Calculated properties

## PbGe3Te4 (Pm-3m)
r²SCAN results
computed energy band gap: 0.00 eV

## BaCu2Ga2 (P4/nmm)
MACE-MPA-0 (machine-learned potential) results
elastic stiffness c11: 89.47 GPa
elastic stiffness c12: 13.53 GPa
elastic stiffness c13: 32.50 GPa
elastic stiffness c33: 45.03 GPa
elastic stiffness c44: -92.69 GPa

## AgNi2Pt2Ru3 (Pmm2)
PBEsol results
remark: doubtful: it relaxed to a cell whose proportions differ from the given one's by over 8%
computed energy band gap: 0.00 eV

## GeHfO6Sn2 (R3)
HSE06 results
computed energy band gap: 2.87 eV

## C3Ge5Si7Ta (R3m)
HSE06 results
electronic density of states near the Fermi level (within about 0.4 eV): 0.114 states/eV per atom

## CoSn2 (I4/mcm), +1.6% biaxial strain in the (100) plane
vdW-DF2 results
electronic density of states near the Fermi level (within about 0.2 eV): 0.753 states/eV per atom
E(ε) − E(0): 4.466 meV atom⁻¹
average in-plane stress (σ_xx + σ_yy)/2 (tensile > 0): 1.959 GPa

## Au4B (R-3m), -1.6% biaxial strain in the (0001) plane
PBEsol results
cell volume per atom: 15.8 Å³ per atom

## chalcopyrite AgGaTe2, +1.5% biaxial strain in the (001) plane, other dimensions held
r²SCAN results
computed direct gap E_g,dir: 0.617 eV
expt.: unstrained AgGaTe2 (chalcopyrite, I-42d): band gap 1.32 eV (300 K)

## AlO3Si (P-31m), +2% uniaxial strain along [1-100]
TASK results
computed direct gap E_g,dir: 7.122 eV

## Ag2Cu7Sn3 (P3m1)
LDA results
remark: doubtful: it includes the strain energy of another functional's geometry
formation enthalpy: 0.13 eV atom⁻¹

## Cs4Ag2PAs (Amm2), +1.6% biaxial strain in the (100) plane, other dimensions held
HSE06 results
computed direct gap E_g,dir: 1.654 eV
E(ε) − E(0): 2.250 meV atom⁻¹
average in-plane stress (σ_xx + σ_yy)/2 (tensile > 0): 0.606 GPa

## AuBi2CuO2S2 (P-4m2), on the lattice of AgCuBi2O2S2
N12-SX results
computed energy band gap: 1.01 eV